With LAK on r2SCAN geometries, we obtain for a Ga atom (bonded to 5 O; 3.93 Å from the defect) at an O vacancy holding one H (charge +1; as H on metal; the missing O was bonded to 2 In and 2 Zn; nearest metals In at 2.0 Å, Zn at 2.2 Å, Zn at 2.2 Å, In at 2.6 Å and Zn at 3.2 Å) in amorphous InGaZnO<sub>4</sub> (a-InGaZnO<sub>4</sub>) (remark: such values missed their lab check; a learned potential made the glass) a quadrupole coupling C_Q of ⁷¹Ga of 16.2 MHz.
With LAK on r2SCAN geometries, we obtain for a Ga atom (bonded to 4 O at 1.81 to 1.88 Å) in amorphous 1:2:1 indium-gallium-zinc oxide (pristine structure from quench run 2) (remark: such values missed their lab check; a learned potential made the glass) a quadrupole coupling C_Q of ⁷¹Ga of 17.3 MHz.
Calculations on a Ga atom (with a share of the trapped electrons; neighbours O at 1.82, 1.89 and 2.00 Å; nearest metal Zn at 2.39 Å; 3.39 Å from the defect) at interstitial H (charge -1; as a hydroxyl; nearest metals Ga at 2.4 Å, Zn at 2.5 Å, Zn at 2.5 Å, Zn at 2.6 Å and Zn at 3.0 Å) in amorphous gallium zinc oxide with an atomic Ga:Zn ratio of 1:5 with r2SCAN (remark: such values missed their lab check; a learned potential made the glass; it may ionize in a larger cell; metals trap two of the electrons, and in HSE06 such forms are almost never as stable as charge +1; includes a lasting rearrangement of the glass; the sign means little, as η is near 1) yield a quadrupole coupling C_Q of ⁷¹Ga of 26.2 MHz and a field-gradient asymmetry η of 0.86.
Calculations on a Ga atom (neighbours O at 1.84, 1.85 and 1.89 Å; H at 1.59 Å; nearest metal In at 2.99 Å; 1.59 Å from the defect) at an O vacancy holding one H (charge +1; as H on metal; the missing O was bonded to 3 In and 1 Ga; nearest metals Ga at 1.8 Å, In at 2.3 Å, In at 2.4 Å, In at 2.8 Å and In at 3.7 Å) in amorphous indium gallium oxide with an atomic In:Ga ratio of 3:1 with r2SCAN (remark: such values missed their lab check; a learned potential made the glass) yield a quadrupole coupling C_Q of ⁷¹Ga of 21.8 MHz and a field-gradient asymmetry η of 0.79.
With LAK on r2SCAN geometries, we obtain for a Ga atom (bonded to 4 O at 1.81 to 1.89 Å) in amorphous 2:2:1 indium-gallium-zinc oxide (pristine structure from quench run 5) (remark: such values missed their lab check; a learned potential made the glass) a quadrupole coupling C_Q of ⁷¹Ga of 6.9 MHz.
Calculations on a Ga atom (bonded to 4 O; 3.76 Å from the defect) at an O vacancy holding one H (charge +1; as H on metal; the missing O was bonded to 1 In, 1 Ga and 2 Zn; nearest metals Zn at 1.9 Å, Zn at 1.9 Å, In at 2.3 Å, Ga at 2.9 Å and Ga at 3.6 Å) in amorphous In-Ga-Zn oxide (In:Ga:Zn = 1:1:2) with r2SCAN (remark: such values missed their lab check; a learned potential made the glass) yield a quadrupole coupling C_Q of ⁷¹Ga of -11.9 MHz and a field-gradient asymmetry η of 0.61.
With LAK on r2SCAN geometries, we obtain for a Ga atom (bonded to 4 O; 3.18 Å from the defect) at interstitial H (charge +1; as a hydroxyl; nearest metals Ga at 2.2 Å, Zn at 2.4 Å, Zn at 2.5 Å, Zn at 2.6 Å and Ga at 2.7 Å) in amorphous Ga-Zn oxide (Ga:Zn = 1:1) (remark: such values missed their lab check; a learned potential made the glass) a quadrupole coupling C_Q of ⁷¹Ga of -15.8 MHz.
With r2SCAN, we obtain for a Ga atom (bonded to 4 O at 1.81 to 1.89 Å) (the 3rd highest in coupling of 3 such) in amorphous indium gallium oxide with an atomic In:Ga ratio of 1:2 (pristine structure from quench run 2) (remark: such values missed their lab check; a learned potential made the glass) a quadrupole coupling C_Q of ⁷¹Ga of -22.6 MHz and a field-gradient asymmetry η of 0.56.
With HSE06 on r2SCAN geometries, we obtain for a Ga atom (bonded to 4 O; 3.06 Å from the defect) at an O vacancy holding two H (charge +2; as one H on metal and a hydroxyl; the missing O was bonded to 2 Ga and 1 Zn; nearest metals Ga at 1.7 Å, Zn at 1.9 Å, Ga at 2.5 Å, Ga at 3.1 Å and In at 3.5 Å) in amorphous 1:3:2 indium-gallium-zinc oxide (remark: such values missed their lab check; a learned potential made the glass) a quadrupole coupling C_Q of ⁷¹Ga of 13.2 MHz.
Calculations on a Ga atom (bonded to 5 O at 1.81 to 2.30 Å) (the lower in coupling of 2 such) in amorphous Ga<sub>2</sub>O<sub>3</sub> (a-Ga<sub>2</sub>O<sub>3</sub>) (pristine structure from quench run 1) with LAK on r2SCAN geometries (remark: such values missed their lab check; a learned potential made the glass) yield a quadrupole coupling C_Q of ⁷¹Ga of -24.1 MHz.
With HSE06 on r2SCAN geometries, we obtain for a Ga atom (bonded to 4 O at 1.84 to 1.88 Å) (the higher in coupling of 2 such) in amorphous 3:1:2 indium-gallium-zinc oxide (pristine structure from quench run 4) (remark: such values missed their lab check; a learned potential made the glass) a quadrupole coupling C_Q of ⁷¹Ga of 10.3 MHz.
With LAK on r2SCAN geometries, we obtain for a Ga atom (bonded to 4 O at 1.81 to 1.85 Å) in amorphous In-Ga oxide (In:Ga = 1:1) (defect-free, quenched sample 4) (remark: such values missed their lab check; a learned potential made the glass) a quadrupole coupling C_Q of ⁷¹Ga of 12.6 MHz.